Simulation summary

Q: What does harmonic transition-state theory on optB88-vdW//rev-vdW-DF2 give for the reaction Ru(EtCp)(dmpd)* → Ru(EtCp)* + dmpd* on Ru(10-15) precovered with 5.9 CO per nm² (1.69 nm² cell, dmpd: 2,4-dimethylpentadienyl) (remark: the same calculation in rev-vdW-DF2 missed its lab check on clean surfaces' barriers; the barrier may be too high, as the path starts above the reactants' lowest state; any barrier to entering the layer is left out; only an estimate, as no saddle converged; may be too fast, as any rise to the separated fragments isn't counted)?
A: The log10 of the reaction probability per collision from the gas (300 °C, if the layer doesn't block it) is 0.0.

Q: What does harmonic transition-state theory on r2SCAN+rVV10//rev-vdW-DF2 give for the reaction ScBr3* → ScBr2* + Br* on Al/Sc-terminated Al3Sc(111) precovered with 16.4 Al per nm² (1.16 nm² cell) (remark: the same calculation in rev-vdW-DF2 missed its lab check on clean surfaces' barriers; the barrier may be too high, as the path starts above the reactants' lowest state; may be too fast, as any rise to the separated fragments isn't counted)?
A: The log10 of the reaction probability per collision from the gas (300 °C) is 0.0.

Q: What does harmonic transition-state theory on RPBE//rev-vdW-DF2 give for the reaction Ir(MeCp)(chd)* → Ir(MeCp)* + chd* on Ir(211) precovered with 1.6 (MeCp) per nm² (1.82 nm² cell, chd: 1,3-cyclohexadiene) (remark: may be too fast, as any rise to the separated fragments isn't counted)?
A: The log10 of the reaction probability per collision from the gas (300 °C, if the layer doesn't block it) is -25.5.

Task: estimate the harmonic transition-state theory on rev-vdW-DF2 result for the reaction Mo((CH3)3CN)2(N(CH3)2)2* → Mo((CH3)3CN)2(CH3NCH2)(N(CH3)2)* + H* on Mo(321) precovered with 7.8 O per nm² (simulation cell of 1.67 nm² in the surface plane) (remark: this method missed its lab check on clean surfaces' barriers; the layer rearranges into a higher form than its reference, and a lower one may exist; may be too fast, as any rise to the separated fragments isn't counted).
Answer: log10 of the reaction probability per collision from the gas (300 °C, if the layer doesn't block it) 0.0

Task: estimate the harmonic transition-state theory on RPBE//rev-vdW-DF2 result for the reaction Al(CH3)2Cl* → Al(CH3)2* + Cl* on Al-terminated γ-TiAl(110) precovered with 8.8 CH3 per nm² (simulation cell of 1.37 nm² in the surface plane) (remark: the layer has a lower arrangement that the search missed; the barrier may be too high, as the path starts above the reactants' lowest state; the saddle has no imaginary mode on a rigid slab; the surface itself rearranges; counts from the reactant's rearranged layer; the top may be too high, as its layer is in a higher form than the reactant's; the search may have missed a lower arrangement of the layer; may include a further rebuilding of the surface; the layer is metastable; may be too fast, as any rise to the separated fragments isn't counted).
Answer: log10 of the reaction probability per collision from the gas (300 °C, if the layer doesn't block it) -32.6

Q: What does harmonic transition-state theory on RPBE//rev-vdW-DF2 give for the reaction IrCl(CO)3* → Ir(CO)3* + Cl* on Al/Ir-terminated IrAl(110) precovered with 7.8 H per nm² (1.02 nm² cell) (remark: may be too fast, as any rise to the separated fragments isn't counted)?
A: The log10 of the reaction probability per collision from the gas (300 °C, if the layer doesn't block it) is 0.0.

Q: What does harmonic transition-state theory on r2SCAN+rVV10//rev-vdW-DF2 give for bond cleavage in Si3H8* giving SiH3SiH2SiH2* + H* on Si-terminated C54-TiSi2(111) after preadsorption of 5.9 I atoms nm⁻² (simulation cell of 1.36 nm² in the surface plane) (remark: the same calculation in rev-vdW-DF2 missed its lab check on clean surfaces' barriers; the layer has a lower arrangement that the search missed; the layer rearranges into a higher form than its reference, and a lower one may exist; any barrier to entering the layer is left out)?
A: The log10 of the reaction probability per collision from the gas (300 °C, if the layer doesn't block it) is -7.1.

Q: What does harmonic transition-state theory on rev-vdW-DF2 give for the reaction CO* → C* + O* on Al/Co-terminated CoAl(110) precovered with 6.6 O per nm² (simulation cell of 0.91 nm² in the surface plane) (remark: this method missed its lab check on clean surfaces' barriers; any barrier to entering the layer is left out)?
A: The log10 of the reaction probability per collision from the gas (300 °C, if the layer doesn't block it) is 0.0.

Q: What does harmonic transition-state theory on RPBE//rev-vdW-DF2 give for the HCl* → Cl* + H* step on Si-terminated PtSi(011) (axis convention b < a < c) carrying a preadsorbed fluorine density of 10.1 per nm² (simulation cell of 1.58 nm² in the surface plane) (remark: the layer has a lower arrangement that the search missed; the barrier may be far too high, as the path may not begin at the reactant's lowest pose; the surface itself rearranges; counts from the reactant's rearranged layer; the top may be too high, as its layer is in a higher form than the reactant's; may include a further rebuilding of the surface; the saddle is mainly another motion than the bond's breaking)?
A: The log10 of the reaction probability per collision from the gas (300 °C, if the layer doesn't block it) is -11.7.

Task: estimate the harmonic transition-state theory on rev-vdW-DF2 result for the reaction Si2H6* → 2 SiH3* on Ru/Si-terminated CsCl-type RuSi(110) precovered with 7.2 Cl per nm² (simulation cell of 0.97 nm² in the surface plane) (remark: this method missed its lab check on clean surfaces' barriers; the surface itself rearranges; the layer rearranges into a higher form than its reference, and a lower one may exist; any barrier to entering the layer is left out).
Answer: log10 of the reaction probability per collision from the gas (300 °C, if the layer doesn't block it) 0.0

Q: What does harmonic transition-state theory on RPBE//rev-vdW-DF2 give for the reaction Al(C2H5)3* → Al(C2H5)2* + C2H5* on Al/Ni-terminated NiAl(110) precovered with 3.0 (EtCp) per nm² (simulation cell of 1.64 nm² in the surface plane) (remark: may be too fast, as any rise to the separated fragments isn't counted)?
A: The log10 of the reaction probability per collision from the gas (300 °C, if the layer doesn't block it) is -21.2.

Task: estimate the harmonic transition-state theory on RPBE//rev-vdW-DF2 result for the reaction Al(C2H5)2(EtCp)* → Al(C2H5)(EtCp)* + C2H5* on Al/Ru-terminated RuAl(110).
Answer: log10 of the reaction probability per collision from the gas (300 °C) -3.0

Task: estimate the harmonic transition-state theory on optB88-vdW//rev-vdW-DF2 result for NbBr5(ads) → NbBr4(ads) + Br(ads) on NbSi2(10-12) (Si termination, H precoverage 9.8 nm⁻²) (simulation cell of 1.53 nm² in the surface plane) (remark: the same calculation in rev-vdW-DF2 missed its lab check on clean surfaces' barriers; the surface itself rearranges; the layer rearranges into a higher form than its reference, and a lower one may exist; may be too fast, as any rise to the separated fragments isn't counted).
Answer: log10 of the reaction probability per collision from the gas (300 °C, if the layer doesn't block it) 0.0

Q: What does harmonic transition-state theory on RPBE//rev-vdW-DF2 give for the reaction CH4* → CH3* + H* on Si-terminated MnP-type RhSi(011) (axes b < a < c) precovered with 8.8 CH3 per nm² (simulation cell of 1.58 nm² in the surface plane) (remark: the layer has a lower arrangement that the search missed; the barrier may be too high, as the path starts above the reactants' lowest state; counts from the reactant's rearranged layer; the top may be too high, as its layer is in a higher form than the reactant's; the search may have missed a lower arrangement of the layer; the barrier may be too low, as DFT didn't follow the whole path)?
A: The log10 of the reaction probability per collision from the gas (300 °C, if the layer doesn't block it) is -26.6.

Q: What does harmonic transition-state theory on rev-vdW-DF2 give for the reaction SiH3CH3* → CH3* + SiH3* on Si-terminated tetragonal MoSi2(112) precovered with 16.9 Si per nm² (1.24 nm² cell) (remark: this method missed its lab check on clean surfaces' barriers; the layer has a lower arrangement that the search missed; the surface itself rearranges; counts from the reactant's rearranged layer; the top may be too high, as its layer is in a higher form than the reactant's)?
A: The log10 of the reaction probability per collision from the gas (300 °C) is -13.1.

Q: What does harmonic transition-state theory on RPBE//rev-vdW-DF2 give for the reaction Rh(acac)3* → Rh(CH3C(O)CC(CH3)O)(acac)2* + H* on Al/Rh-terminated RhAl(110) (acac: acetylacetonate) (remark: the barrier may be far too high, as the path may not begin at the reactant's lowest pose)?
A: The log10 of the reaction probability per collision from the gas (300 °C) is -36.2.

Task: estimate the harmonic transition-state theory on optB88-vdW//rev-vdW-DF2 result for the reaction RhCp(CO)2* → Rh(cyclo[CCHCHCHCH])(CO)2* + H* on Rh(211) precovered with 1.7 (Cp) per nm² (simulation cell of 1.78 nm² in the surface plane) (remark: the same calculation in rev-vdW-DF2 missed its lab check on clean surfaces' barriers; the layer rearranges into a higher form than its reference, and a lower one may exist; the search may have missed a lower arrangement of the layer; the barrier may be too low, as DFT didn't follow the whole path; DFT didn't follow the whole path; the saddle is mainly another motion than the bond's breaking; may be too fast, as any rise to the separated fragments isn't counted).
Answer: log10 of the reaction probability per collision from the gas (300 °C, if the layer doesn't block it) 0.0

Task: estimate the harmonic transition-state theory on RPBE//rev-vdW-DF2 result for the reaction C6H6* → cyclo[CCHCHCHCHCH]* + H* on Si-terminated tetragonal WSi2(112) precovered with 14.5 Si per nm² (1.24 nm² cell) (remark: the search may have missed a lower arrangement of the layer).
Answer: log10 of the reaction probability per collision from the gas (300 °C) -11.1

Task: estimate the harmonic transition-state theory on RPBE//rev-vdW-DF2 result for the reaction Cu(dmap)2* → Cu(dmap)* + dmap* on Al-terminated θ-CuAl2(001) precovered with 2.7 CH3CH(CH2)CH3 per nm² (1.83 nm² cell, dmap: 1-dimethylamino-2-propoxide) (remark: the surface itself rearranges; the layer rearranges into a higher form than its reference, and a lower one may exist; the search may have missed a lower arrangement of the layer; any barrier to entering the layer is left out; may be too fast, as any rise to the separated fragments isn't counted).
Answer: log10 of the reaction probability per collision from the gas (300 °C, if the layer doesn't block it) -9.3

Q: What does harmonic transition-state theory on rev-vdW-DF2 give for the reaction SiH3N(CH3)2* → N(CH3)2* + SiH3* on Co/Si-terminated CoSi(100) precovered with 3.2 Me-amd per nm² (1.56 nm² cell, Me-amd: N,N'-dimethylacetamidinate) (remark: this method missed its lab check on clean surfaces' barriers; the layer has a lower arrangement that the search missed; only an estimate, as no saddle converged; may be too fast, as any rise to the separated fragments isn't counted)?
A: The log10 of the reaction probability per collision from the gas (300 °C, if the layer doesn't block it) is -16.4.

Task: estimate the harmonic transition-state theory on RPBE//rev-vdW-DF2 result for dissociation of adsorbed Si2H6 into 2 adsorbed SiH3 on the Si-terminated Mo3Si(110) surface precovered with 7.4 Br per nm² (simulation cell of 1.35 nm² in the surface plane) (remark: the saddle has no imaginary mode on a rigid slab; the layer rearranges into a higher form than its reference, and a lower one may exist; the saddle is mainly another motion than the bond's breaking).
Answer: log10 of the reaction probability per collision from the gas (300 °C, if the layer doesn't block it) -47.9

Q: What does harmonic transition-state theory on rev-vdW-DF2 give for the reaction Co(acac)2* → Co(CH3C(O)CHC(CH2)O)(acac)* + H* on Si-terminated CoSi2(111) precovered with 2.7 acac per nm² (1.49 nm² cell, acac: acetylacetonate) (remark: this method missed its lab check on clean surfaces' barriers; the barrier may be far too high, as the path may not begin at the reactant's lowest pose; the surface itself rearranges; the layer rearranges into a higher form than its reference, and a lower one may exist; the search may have missed a lower arrangement of the layer; may be too fast, as any rise to the separated fragments isn't counted)?
A: The log10 of the reaction probability per collision from the gas (300 °C, if the layer doesn't block it) is -14.2.

Q: What does harmonic transition-state theory on rev-vdW-DF2 give for the reaction AlH3(N(CH3)3)* → AlH3* + N(CH3)3* on Al-terminated Al3Ti(110) precovered with 17.9 Ti per nm² (simulation cell of 1.4 nm² in the surface plane) (remark: this method missed its lab check on clean surfaces' barriers; the surface itself rearranges; the program warned about an electronic state; may be too fast, as any rise to the separated fragments isn't counted; further bonds break past the saddle)?
A: The log10 of the reaction probability per collision from the gas (300 °C) is 0.0.